Compound; System; Method; Remark; Result
a-SiCN:H with 39 at.% H (modeled as Si₃₆N₂₂C₂₈H₅₄); reaction Si-H + NH3 → Si-NH2 + H2 of one molecule with one Si-H bond, at one 1.49 Å bond picked as typical, with the attacked Si bonded to 2 H and 2 C, and the leaving H to 1 Si, at the transition state; r²SCAN+rVV10; the glass is a bond-switching model; "imaginary wavenumber with the rest of the glass held still 586 cm-1; distance from the attacked Si to the leaving H 2.17 Å; distance from the attacked Si to the molecule's N 1.83 Å; distance from the molecule's N to the transferred H 1.09 Å; distance from the leaving H to the transferred H 1.38 Å"
Si₃₂C₁₆O₄₈H₃₂ supercell representing OSG (SiCOH) with one CH₂ bridge per three oxygen bridges; reaction Si-C + NH3 → Si-NH2 + H-C of one molecule with one Si-C bond, at one 1.86 Å bond picked for a low transition state, with the attacked Si bonded to 2 O and 2 C, and the leaving C to 2 H and 2 Si at angles of 105°, 106° and 126° to the bond, at the transition state; r²SCAN+rVV10; the glass is a bond-switching model; "imaginary wavenumber with the rest of the glass held still 497 cm-1; distance from the attacked Si to the leaving C 2.72 Å; distance from the attacked Si to the molecule's N 1.82 Å; distance from the molecule's N to the transferred H 1.10 Å; distance from the leaving C to the transferred H 1.74 Å"
organosilicate glass (SiCOH) with two methyl groups to three Si (modelled as Si27C18O45H54); reaction Si-CH3 + NH3 → Si-NH2 + CH4 of one molecule with one Si-CH3 bond, at one 1.84 Å bond picked as typical, with the attacked Si bonded to 3 O and 1 C, and the leaving C to 3 H and 1 Si at angles of 109°, 110° and 113° to the bond, at the transition state; r²SCAN+rVV10; the glass is a bond-switching model; "imaginary wavenumber with the rest of the glass held still 1175 cm-1; distance from the attacked Si to the leaving C 2.23 Å; distance from the attacked Si to the molecule's N 1.87 Å; distance from the molecule's N to the transferred H 1.38 Å; distance from the leaving C to the transferred H 1.30 Å"
phosphosilicate glass with one P to eight Si (modelled as Si32P4O74); reaction P-O + NH3 → P-NH2 + H-O of one molecule with one P-O bond, at one 1.57 Å bond picked as typical, with the attacked P bonded to 4 O, and the leaving O to 1 P and 1 Si at an angle of 134° to the bond, at the transition state; r²SCAN+rVV10; "the glass is a bond-switching model; the highest of 2 saddles; the H passes by way of another atom; a higher saddle may lie on the way"; "imaginary wavenumber with the rest of the glass held still 1246 cm-1; distance from the attacked P to the leaving O 1.60 Å; distance from the attacked P to the molecule's N 1.91 Å; distance from the molecule's N to the transferred H 1.32 Å; distance from the leaving O to the transferred H 2.87 Å"
amorphous hydrogenated silicon carbide (a-SiC:H) containing 42 at.% hydrogen (Si₄₀C₄₄H₆₀ model); reaction Si-H + NH3 → Si-NH2 + H2 of one molecule with one Si-H bond, at one 1.49 Å bond picked as typical, with the attacked Si bonded to 2 H and 2 C, and the leaving H to 1 Si, at the transition state; r²SCAN+rVV10; the glass is a bond-switching model; "imaginary wavenumber with the rest of the glass held still 1214 cm-1; distance from the attacked Si to the leaving H 2.03 Å; distance from the attacked Si to the molecule's N 1.85 Å; distance from the molecule's N to the transferred H 1.19 Å; distance from the leaving H to the transferred H 1.16 Å"
amorphous Si3N4; reaction Si-N + HF → Si-F + H-N of one molecule with one Si-N bond, at one 1.78 Å bond picked for a low transition state, with the attacked Si bonded to 4 N, and the leaving N to 3 Si at angles of 116° and 125° to the bond, at the transition state; r²SCAN+rVV10; "a learned potential made the glass; the attacked bond doesn't fully break"; "imaginary wavenumber with the rest of the glass held still 215 cm-1; distance from the attacked Si to the leaving N 1.85 Å; distance from the attacked Si to the molecule's F 2.72 Å; distance from the molecule's F to the transferred H 1.20 Å; distance from the leaving N to the transferred H 1.23 Å"
amorphous SiOCN with 11% H (modelled as Si40O40N18C10H14); reaction Si-O + H2O → Si-OH + H-O of one molecule with one Si-O bond, at one 1.62 Å bond picked as typical, with the attacked Si bonded to 3 O and 1 N, and the leaving O to 2 Si at an angle of 120° to the bond, at the transition state; r²SCAN+rVV10; "the glass is a bond-switching model; the attacked bond doesn't fully break"; "imaginary wavenumber with the rest of the glass held still 581 cm-1; distance from the attacked Si to the leaving O 1.76 Å; distance from the attacked Si to the molecule's O 1.89 Å; distance from the molecule's O to the transferred H 1.39 Å; distance from the leaving O to the transferred H 1.09 Å"
non-crystalline Ta₂O₅; reaction Ta-O + H2O → Ta-OH + H-O of one molecule with one Ta-O bond, at one 1.85 Å bond picked for a low transition state, with the attacked Ta bonded to 5 O, and the leaving O to 2 Ta at an angle of 134° to the bond, at the transition state; r²SCAN+rVV10; "a learned potential made the glass; other bonds change too; the attacked bond doesn't fully break; a higher saddle may lie on the way"; "imaginary wavenumber with the rest of the glass held still 964 cm-1; distance from the attacked Ta to the leaving O 1.96 Å; distance from the attacked Ta to the molecule's O 2.35 Å; distance from the molecule's O to the transferred H 1.25 Å; distance from the leaving O to the transferred H 1.21 Å"
borophosphosilicate glass with three B and two P to 14 Si (modelled as Si28B6P4O75); reaction B-O + H2 → B-H + H-O of one molecule with one B-O bond, at one 1.35 Å bond picked as typical, with the attacked B bonded to 3 O, and the leaving O to 1 B and 1 Si at an angle of 149° to the bond, at the transition state; r²SCAN+rVV10; "the glass is a bond-switching model; the attacked bond doesn't fully break"; "imaginary wavenumber with the rest of the glass held still 1281 cm-1; distance from the attacked B to the leaving O 1.57 Å; distance from the attacked B to the molecule's attacking H 1.37 Å; distance from the molecule's attacking H to the transferred H 1.10 Å; distance from the leaving O to the transferred H 1.18 Å"
amorphous Si₄₄N₆₂H₂₆ (a model of SiN:H at 20 at.% H concentration); reaction Si-N + CH3OH → Si-OCH3 + H-N of one molecule with one Si-N bond, at one 1.76 Å bond picked as typical, with the attacked Si bonded to 4 N, and the leaving N to 1 H and 2 Si at angles of 103° and 121° to the bond, at the transition state; r²SCAN+rVV10; "the glass is a bond-switching model; the attacked bond doesn't fully break"; "imaginary wavenumber with the rest of the glass held still 668 cm-1; distance from the attacked Si to the leaving N 1.87 Å; distance from the attacked Si to the molecule's O 2.23 Å; distance from the molecule's O to the transferred H 1.27 Å; distance from the leaving N to the transferred H 1.17 Å"
low-density amorphous SiO₂; reaction Si-O + HF → Si-F + H-O of one molecule with one Si-O bond, at one 1.61 Å bond picked as typical, with the attacked Si bonded to 4 O, and the leaving O to 2 Si at an angle of 146° to the bond, at the transition state; r²SCAN+rVV10; "the glass is a bond-switching model; the attacked bond doesn't fully break"; "imaginary wavenumber with the rest of the glass held still 433 cm-1; distance from the attacked Si to the leaving O 1.75 Å; distance from the attacked Si to the molecule's F 1.91 Å; distance from the molecule's F to the transferred H 1.25 Å; distance from the leaving O to the transferred H 1.13 Å"
boron-doped amorphous silica (4 B per 15 Si, Si₃₀B₈O₇₂ supercell); reaction B-O + HF → B-F + H-O of one molecule with one B-O bond, at one 1.36 Å bond picked as typical, with the attacked B bonded to 3 O, and the leaving O to 1 B and 1 Si at an angle of 125° to the bond, at the transition state; r²SCAN+rVV10; "the glass is a bond-switching model; the attacked bond doesn't fully break"; "imaginary wavenumber with the rest of the glass held still 907 cm-1; distance from the attacked B to the leaving O 1.51 Å; distance from the attacked B to the molecule's F 1.69 Å; distance from the molecule's F to the transferred H 1.18 Å; distance from the leaving O to the transferred H 1.21 Å"